Calculated properties

Si2H6 adsorbed on Si-terminated PtSi(011) (axes b < a < c) by detailed balance with unit sticking on optB88-vdW//rev-vdW-DF2 (remark: the same calculation in rev-vdW-DF2 missed its lab check on binding energies) => log10 k_des (s⁻¹) at 200 °C 10.7, log10 k_des (s⁻¹) at 300 °C 11.3, log10 k_des (s⁻¹) at 400 °C 11.7
amorphous Al2O3 with 7.2 OH per nm², MoCl5 adsorbed on a full inhibitor layer of iodoethane (bound by EtI + H* → C2H5* + HI; 4.5 per nm²), 1.11 nm² cell by transition-state theory on HSE06-D3(BJ)//r2SCAN+rVV10 (remark: not checked against measurements; one patch of a glass that a learned potential made; the slab has a lower form; with estimated vibrations) => activation energy for molecular desorption from the Arrhenius equation at 400 °C 1.19 eV, log10(k_des/s⁻¹) for molecular desorption at 250 °C 7.9, log10(k_des/s⁻¹) for molecular desorption at 400 °C 10.5, log10(k_des/s⁻¹) for molecular desorption at 550 °C 12.1
second transition state (TS2) in the mechanism by which HF cleaves the Sc–O bond of Sc(OH)F(H2O)-OSc(OH)2(H2O) (a cluster representing Sc2O3) in water, 3 further explicit waters, etchant at 1 mol/L, a path on which the metal first binds the new group; at this point: Sc-O breaks by ωB97M-V/SMD//B3LYP-D4 => WBI(Sc–O_leaving) 0.10, IAO partial charge of the central Sc 1.45 e, net atomic charge of the leaving O from IAO population analysis -0.88 e
PdSe (space group P42/m), r2SCAN structure by r2SCAN + Boltzmann transport with a constant mean free path (remark: not checked against measurements; its Fermi surface is small, so slight doping could change this greatly; it has a gap, or nearly one, in some functional, so may be no metal) => Δρ⊥/ρ0 (orbital, averaged over three axes, Bλ = 100 T·nm) 2.0 %, Δρ⊥/ρ0 (orbital, averaged over three axes, Bλ = 1000 T·nm) 150 %, relative resistivity change from orbital motion in a longitudinal magnetic field, averaged over three axes at Bℓ = 100 T nm 0.16 %, relative resistivity change from orbital motion in a longitudinal magnetic field, averaged over three axes at Bℓ = 1000 T nm 3.9 %
C54 titanium disilicide (space group Fddd), Ga atom occupying a Ti lattice site by GGA-PBEsol (remark: not checked against measurements) => relaxation volume 2.9 Å^3, dE_f/dε for biaxial strain in the (001) plane, tension positive -3 meV/%, ∂E_form/∂ε for [100] uniaxial loading with free lateral relaxation, tensile strain positive 22 meV/%
a-In–Ga–Zn–O with cation ratio In:Ga:Zn = 1:3:2, O atom (bonded to 1 In, 1 Ga and 1 Zn at 1.85 to 2.14 Å), quenched structure 1, no defects by LAK on r2SCAN geometries (remark: such values missed their lab check; a learned potential made the glass) => ¹⁷O NMR quadrupolar coupling parameter C_Q 4.41 MHz
a-In–Ga–Zn–O with cation ratio In:Ga:Zn = 2:1:1, O atom (bonded to 1 In and 2 Ga; 1.80 Å from the defect) at interstitial H (charge +1; as a hydroxyl; nearest metals In at 2.6 Å, Ga at 2.6 Å, In at 2.6 Å, Ga at 2.6 Å and In at 2.9 Å) by LAK on r2SCAN geometries (remark: such values missed their lab check; a learned potential made the glass; includes a lasting rearrangement of the glass) => ¹⁷O NMR quadrupolar coupling parameter C_Q 4.10 MHz
a-In–Ga–Zn–O with cation ratio In:Ga:Zn = 1:1:4, Zn atom (bonded to 4 O; 3.49 Å from the defect) at interstitial H (charge -1; as a hydroxyl; nearest metals Zn at 2.4 Å, Zn at 2.5 Å, Ga at 2.5 Å, Ga at 2.8 Å and In at 3.2 Å) by r²SCAN (remark: such values missed their lab check; a learned potential made the glass; it may ionize in a larger cell; metals trap two of the electrons, and in HSE06 such forms are almost never as stable as charge +1; includes a lasting rearrangement of the glass) => electric quadrupole interaction constant C_Q(⁶⁷Zn) 25.3 MHz, electric field gradient asymmetry parameter 0.33